W2CoPt4Cu (P4/mmm); SevenNet-0 (machine-learned potential); C44 93.23 GPa; νH 0.380; polycrystalline longitudinal sound velocity 4.436 km/s; S-wave velocity of the polycrystalline material 1.949 km/s; Debye temperature (elastic) 267.1 K
BaZrAs2 (P6_3/mmc), (10-10)-plane biaxial strain: -1%; r²SCAN; density of states N(E) averaged over approximately EF ± 0.2 eV 0.151 states/eV per atom; strain energy 2.257 meV atom⁻¹; mean biaxial stress (tension positive) -1.306 GPa
MnPtAu2 (P4/mmm); PET-OMat-S (machine-learned potential) (remark: not the ground state); mean atomic volume 16.5 Å³/atom
Sr2Ca2Sn3GeN4 (Pm); HSE; ΔHf -0.45 eV/atom
CsRbCaH4 (Cmcm); PET-OMat-S (machine-learned potential); Voigt–Reuss–Hill shear modulus 9.73 GPa; E_VRH 24.47 GPa; νH 0.257; polycrystalline longitudinal sound velocity 3.293 km/s; S-wave velocity of the polycrystalline material 1.883 km/s; Debye temperature (elastic) 220.0 K
SrHg2InBi (C2/m); PBEsol+D3(BJ) (remark: doubtful); density of states N(E) averaged over approximately EF ± 0.2 eV 0.241 states/eV per atom
WMo2TiSe8 (P3m1); rVV10; ΔHf -0.64 eV/atom
Ti2Ni4ZnAl (P-3m1); HISS; density of states N(E) averaged over approximately EF ± 0.2 eV 0.586 states/eV per atom
NaCuZrSe3 (Cmcm), in the NaCuZrS3 lattice; GGA-PBEsol; density of states N(E) averaged over approximately EF ± 0.4 eV 0.109 states/eV per atom
Cd2AlBiO6 (R3); r²SCAN0; calculated smallest direct gap 3.049 eV
Pb2Zn2S3Te (Amm2); DFT-LDA; calculated smallest direct gap 1.083 eV
ordered GeSe0.5Te0.5 (Cm), +3% equibiaxial strain in (001), other strain components zero; HSE; calculated band gap 0.76 eV